First-principles data

## Rb2PuSnSe4 (space group P2/m)
r2SCAN+rVV10 results
tin 5s band centre (filled states only, valence band top at zero): -5.38 eV
Sn 5p electron count per atom (filled states): 1.7
Se 4p electron count per atom (filled states): 4.7
selenium 4p band centre (filled states only, valence band top at zero): -2.27 eV

## CuAgZn (space group Imm2)
DFT-r2SCAN results
lightness in the CIE L*a*b* color space: 96
CIELAB a*: -9
CIELAB yellow-blue coordinate b*: 27
CIELAB chroma: 28

## KThSb2Se6 (space group P21/c)
r2SCAN+rVV10 results
energy above hull (E_hull): 0.0 meV atom⁻¹
cohesive energy of the solid: 3.96 eV/atom
density: 5.98 g/cm^3
energy of formation including the spin-orbit interaction: -1.051 eV/atom

## C10H20CuN2O4 (space group P1)
r2SCAN+rVV10 shifted to the HSE06 gap results
static index of refraction (electronic only): 1.61
high-frequency dielectric constant: 2.58
n at 589 nm: 1.62
long-wavelength Δn: 0.140
birefringence Δn at 589 nm: 0.151
Abbe number (ν_d): 61

## C10H14AgNO6S (space group P21)
r2SCAN+rVV10 results
conduction-band effective mass: 15.00 m_e

## Ba3LaB24 (space group P4/mmm)
DFT-r2SCAN results
remark: metallic, and in good metals electrons carry most of the heat
Pugh's ductility index (B/G): 1.12
longitudinal sound velocity: 8.84 km/s
shear-wave speed c_s: 5.64 km/s
average speed of sound: 6.20 km/s
Debye characteristic temperature: 834 K
minimal lattice thermal conductivity (k_min): 2.3 W/m·K

## Sc3PtN (space group Pnma)
DFT-r2SCAN results
interband ε_2 averaged over 800–2500 nm: 23

## NaAg2PuBr6 (space group R-3)
r2SCAN+rVV10 results
electron effective mass m_n* (density of states): 16 m_e
electron effective density of states (Nc) at 300 K: 1.6e+21 per cm³
splitting between the lowest CB and the next like-spin CB: 0.00 eV
spin splitting between the conduction band edges: 1.53 eV
hole DOS effective mass: 24 m_e
valence band effective density of states N_v at 300 K: 2.9e+21 per cm³

## LuRh3B2 (space group P6/mmm)
DFT-r2SCAN results
electric field gradient V_zz at Lu: 14.0 ×10²¹ V/m²
lutetium electric field gradient (EFG) asymmetry parameter: 0.00
modulus of the lutetium nuclear quadrupole coupling e²Qq/h: 1179 MHz
highest-frequency Lu NQR line: 253 MHz
electric field gradient V_zz at Rh: 7.16 ×10²¹ V/m²
rhodium electric field gradient (EFG) asymmetry parameter: 0.79

## La2Rh6P (space group Fm-3m)
DFT-r2SCAN results
C11: 222 GPa
C12: 126 GPa
C44: 32.0 GPa

## Sr2MnPaS6 (space group P21/c)
DFT-r2SCAN results
mean Bader atomic volume of strontium: 18.8 Å3
mean Bader atomic volume of manganese: 10.3 Å3
mean Bader atomic volume of protactinium: 18.5 Å3
mean Bader atomic volume of sulfur: 28.5 Å3

## Rh5Pd (space group Cmmm)
DFT-r2SCAN results
Rh 4d electron count per atom (filled states): 8.1
normalized first moment of the occupied Rh 4d projected density of states about E_F: -3.02 eV
Pd 4d electron count per atom (filled states): 9.1
normalized first moment of the occupied Pd 4d projected density of states about E_F: -3.59 eV